| Crystal | System | Functional | Remark | E_a for permeation (highest transition state on the easiest route through the glass vs. the free gas) [eV] | Percolation barrier for diffusion through the glass, measured from the deepest site [eV] |
|---|---|---|---|---|---|
| vitreous Al3O3N | one Kr atom, at one cell's bottleneck, in a ring of 6 Al, 3 N and 3 O atoms, centred 1.59 Å from the nearest atom of the undisturbed glass, closest contact Kr to Al 2.43 Å | r2SCAN on r2SCAN+rVV10 geometries | not checked against measurements; a learned potential made the glass; bonds of the glass change; one of the path's saddles is unconfirmed, so the barrier may be too low; a lower path may be missing | 7.03 | 5.07 |